compound	system	functional	remark	standard Gibbs free energy change at 25 °C [kJ mol⁻¹]
aqueous conversion of H2P2O7²⁻ (singlet, protonated at phosphoryl O ×2) to H2P2O7²⁻ (singlet, closed by a hydrogen bond from an acidic OH to another of its oxygens, protonated at phosphoryl O ×2)	ligand, in any protonation state: pyrophosphate	ωB97M-V/SMD//B3LYP-D4 with no outer waters	not checked against measurements	-12.5